Calculated properties

crystal, case, method, remark, mean absolute ⁶⁷Zn quadrupolar coupling constant C_Q over all sites [MHz], mean absolute ⁶⁷Zn quadrupolar coupling constant C_Q over the 4 sites coordinated by 3 O atoms [MHz], mean absolute ⁶⁷Zn quadrupolar coupling constant C_Q over the 18 sites coordinated by 4 O atoms [MHz]
low-density non-crystalline InGaZnO₄ (mass density 4.75 g/cm³), "24 Zn atoms, defect-free, quenched sample 2", r2SCAN, such values missed their lab check; a learned potential made the glass, 28.9, 52.4, 24.5